[r2SCAN meta-GGA] wurtzite GaN (P63mc), S on N's site next to Sc on Ga's site, charge +1, C3v symmetry: mean distance from S to 3 Ga neighbours (for the defect's S) = 2.246 Å, net spin moment = 0 μB
[r2SCAN+rVV10 with HSE06 band edges] ordered Mg0.75Cd0.25Te (P-43m), Pd substitutional on Mg (PdMg), alloy with ordered site occupancies: highest stable charge = 1 e, lowest stable charge = -2 e
[RPBE//rev-vdW-DF2] the reaction Ir(C2H4)2(acac)* → Ir(C2H4)2* + acac* on Ir(111) precovered with 23.0 B per nm², 1.61 nm² cell, acac: acetylacetonate (remark: the layer has a lower arrangement that the search missed; the barrier may be too high, as the path starts above the reactants' lowest state; the search may have missed a lower arrangement of the layer; the saddle is mainly another motion than the bond's breaking; the clean surface's value is doubtful): energy of the transition state less that on the clean surface, both relative to the gas = -0.80 eV
[DFT (PBEsol)] hcp Ru (20-21)[1-210] symmetric tilt grain boundary containing Sn, one impurity atom per 0.72 nm² (remark: only its sign in r2SCAN was checked against measurements): Rice-Wang change in the work of separation per solute atom (negative if embrittling) (solute at its most stable site on either fracture surface) = -1.77 eV
[rev-vdW-DF2] bare Nb(110), ordered monolayer of the carboxylic acid C5H10O2 (R-COOH → RCOO* + ½ H2, R = butyl), 3.72 molecules per nm², 2 per cell (remark: this kind of calculation missed its lab check; such changes were mostly too negative; a carboxylate has bent over, and binds through its carbon too): change in work function on coating = -1.03 eV
[r2SCAN+rVV10] Sb2Te3 (R-3m), tetradymite structure, (0001)[1-100] shear, other stresses relaxed: gap between the layers (at 7% shear strain) = 3.131 Å
[r2SCAN meta-GGA] amorphous In-Ga-Zn oxide (In:Ga:Zn = 4:1:1), O atom (bonded to 3 In and 1 Ga; to 4 In and 1 Ga without the defect; 2.62 Å from the defect) at interstitial H (charge +1; as a hydroxyl; nearest metals Ga at 2.7 Å, In at 2.7 Å, In at 2.8 Å, In at 2.9 Å and In at 3.0 Å) (remark: not checked against measurements; a learned potential made the glass; includes a lasting rearrangement of the glass; without the cell's charged background, about 0.2 eV higher per unit of positive charge; with the core hole its sign may differ): initial-state O 1s binding-energy shift (relative to its element's mean in the defect-free film) = 0.12 eV, initial-state O 1s binding-energy shift (relative to the same atom without the defect) = -0.34 eV
[rev-vdW-DF2] dissociation of adsorbed CH3OH into adsorbed CH3O and H on Mo(110) at an EtCp precoverage of 2.3 nm⁻², surface cell area 1.75 nm²: O-H distance in the transition state (breaking bond) = 1.26 Å, magnitude of the transition state's imaginary frequency (rigid slab) = 1177 cm-1, net Bader charge on the adsorbate in the transition state = -0.51 e, zero-point correction to the forward barrier = -0.18 eV
[ωB97M-V/SMD//B3LYP-D4] HF-induced Ge-Ge bond breaking in GeH2(GeH3)-GeH3 (a germanium cluster model) in water, 1 additional explicit water molecule(s), etchant 1 mol/L, direct mechanism without adduct (remark: this method missed its lab check): electronic energy of the reactant complex relative to the separated reactants = -14.3 kJ/mol, electronic energy of the transition state relative to the separated reactants (Ge-F forms, Ge-Ge breaks and H transfer) = 171.3 kJ/mol, electronic energy of the product complex relative to the separated reactants = -7.5 kJ/mol
[HSE06 on r2SCAN geometries] amorphous In-Zn-O with In:Zn = 1:2, O atom (bonded to 2 In and 2 Zn; 3.35 Å from the defect) at an O vacancy holding one H (charge +1; as H on metal; the missing O was bonded to 2 In and 2 Zn; nearest metals Zn at 1.9 Å, In at 2.0 Å, Zn at 2.3 Å, In at 2.4 Å and Zn at 3.3 Å) (remark: such values missed their lab check; a learned potential made the glass): quadrupole coupling C_Q of ¹⁷O = -1.00 MHz
[r2SCAN meta-GGA] amorphous In-Ga-O with In:Ga = 1:1, Ga atom (bonded to 4 O; 2.47 Å from the defect) at interstitial H (charge -1; as a hydroxyl; nearest metals Ga at 2.5 Å, In at 2.5 Å, In at 2.7 Å, In at 2.7 Å and In at 2.8 Å) (remark: not checked against measurements; a learned potential made the glass; it may ionize in a larger cell; metals trap two of the electrons, and in HSE06 such forms are almost never as stable as charge +1; includes a lasting rearrangement of the glass; without the cell's charged background, about 0.2 eV higher per unit of positive charge; with the core hole its sign may differ): initial-state Ga 1s binding-energy shift (relative to its element's mean in the defect-free film) = 0.11 eV, initial-state Ga 1s binding-energy shift (relative to the same atom without the defect) = 0.24 eV
[r2SCAN on r2SCAN+rVV10 geometries] β-phase Ga2O3 (010) facet with a hydroxyl layer of 5.8 terminally bound and 5.8 bridge-bonded OH per nm², O atom (in C4H10GaO3; bonded to H and O; donating an H bond to O) of the adsorbed product of the step O-GaEt2* + O3 → O-GaEt(CH2CH2-OOOH)* (earlier: GaEt3 binds at O-H and loses Et as C2H6), coverage 0.73 × 10¹⁴ cm⁻² (remark: the product may have lower forms): Bader charge of O (ground state) = -0.61 e